Computed values

Sn2SSe2Te (Imm2) by r2SCAN => B0 36 GPa
Au2Ga2Sb (P63/mmc) by PET-OMat-S (machine-learned potential) => B0 74 GPa
monoclinic ordered Li₄Sr₀.₅Ca₀.₅Bi₂ (#10) by PBEsol => B0 29 GPa
hexagonal intermetallic NbNi₃ (#194) by PBEsol => B0 235 GPa
YNbN2 (Pnma) by SevenNet-0 (machine-learned potential) => B0 173 GPa
tetragonal Ca₅Zn₄Ge (calcium zinc germanide) (#123) by PET-OMat-S (machine-learned potential) => B0 33 GPa
Ca3Mg2In2 (Immm) by SevenNet-0 (machine-learned potential) => B0 32 GPa
monoclinic AlGa₂In₃P₄Sb₂ (#8) by PET-MAD-S 1.6 (machine-learned potential) => B0 59 GPa